Sc2VNi9 (No. 123), Nb_V center, substituted fraction x = 1/4 by DFT-HSE06 → average DOS within approximately ±0.4 eV of the Fermi level 0.311 states/eV per atom
VGeO4 (No. 109) by DFT-HSE06 → magnetic moment 0.2 μB/atom
CdO (No. 194), (10-11) facet, 8.2 Å thick by DFT (LDA) → VBM depth below vacuum 6.2 eV
Ta3Ir (No. 223), Hf_Ta center, substituted fraction x = 1/24 by PET-OMat-S (machine-learned potential) → energy of substitution 0.1 eV
YMn3Al4O12 (Im-3), Pb substituting for Mn, 1 in 6 by DFT-HSE06 (remark: not the ground state) → maximum spin magnetic moment on a single atom 3.849 Bohr magnetons
Mn3Al2B2 (No. 65), (100) facet, 4.3 Å thick by mTASK → magnetic moment 1.5 μB/atom
Ca2GaAl (Cmcm), Pb substituting for Ga, 1 in 8 by DFT-r2SCAN → average DOS within approximately ±0.4 eV of the Fermi level 0.560 states/eV per atom
IrCo2Al4 (No. 65) by DFT-HSE06 → compression modulus 179 GPa
Ag2CdSiS3Te (Cm), (010) surface, 15.7 Å film by DFT-r2SCAN → VBM depth below vacuum 5.9 eV
Rb4AuI2Cl (No. 10), F_Cl center, substituted fraction x = 1/4 by DFT-PBEsol → energy of substitution -0.8 eV
Hf2ZrS3Se3 (No. 157), 2D slab, thickness 1 layer by rev-vdW-DF2 (remark: doubtful: it includes the strain energy of another functional's geometry) → ΔH_f -1.5 eV/atom
ordered Sn0.25Ge0.5Si0.25Se1.75S0.25 (No. 1) by DFT-r2SCAN → cell volume per atom 28 A^3/atom
LaPtGa2Al (No. 44), (100) facet, 17.0 Å thick by DFT-HSE06 → E_vac − E_F 4.1 eV
ordered Mg0.5Hg0.5O (No. 166) by revPBE0 → polycrystalline shear modulus in the Voigt-Reuss-Hill approximation 30.41 GPa, E_Hill 82.55 GPa, elastic modulus C11 139.0 GPa, elastic modulus C12 43.31 GPa, elastic modulus C13 46.80 GPa, elastic modulus C33 407.0 GPa
PdCu2Sn2 (No. 187) by DFT-PBEsol → cell volume per atom 18 A^3/atom
ScAuSnS2Se (No. 63), (010) facet, 21.0 Å thick by DFT-r2SCAN → theoretical min. direct gap 1.406 eV